Y8BTe4S3 [R-3m] by r²SCAN+rVV10 → ε′(633 nm) 1.1, absorptive part ε2 of the complex permittivity for 633 nm light 9.6
La3ZnGa2 [P-3m1] by r2SCAN → ε′(633 nm) -1.8, absorptive part ε2 of the complex permittivity for 633 nm light 25
CaRhN [P4/mmm] by r2SCAN → ε′(633 nm) -6.1, absorptive part ε2 of the complex permittivity for 633 nm light 14
Mg2NiAg [P4/mmm] by r2SCAN → ε′(633 nm) -3.7, absorptive part ε2 of the complex permittivity for 633 nm light 21
Sr3Zn4Ge4 [Immm] by r2SCAN → ε′(633 nm) 12, absorptive part ε2 of the complex permittivity for 633 nm light 16
Sr3Ag2Ge3 [Cmcm] by r2SCAN → ε′(633 nm) 7.3, absorptive part ε2 of the complex permittivity for 633 nm light 15
Ca2ScRh5Ge2 [P4/mbm] by r2SCAN → ε′(633 nm) -2.2, absorptive part ε2 of the complex permittivity for 633 nm light 14
Cu2Au4Ga [I4/mmm] by r2SCAN → ε′(633 nm) -11, absorptive part ε2 of the complex permittivity for 633 nm light 11
Ag4ZnIn [C2/m] by r2SCAN → ε′(633 nm) -15, absorptive part ε2 of the complex permittivity for 633 nm light 10
Y2Au4InAl3 [P-4m2] by r2SCAN → ε′(633 nm) -5.2, absorptive part ε2 of the complex permittivity for 633 nm light 10
Sc11Pd4Al9 [Cmmm] by r2SCAN → ε′(633 nm) -0.53, absorptive part ε2 of the complex permittivity for 633 nm light 24
Sr2Rh4GaAs3 [P-4m2] by r2SCAN → ε′(633 nm) -3.5, absorptive part ε2 of the complex permittivity for 633 nm light 13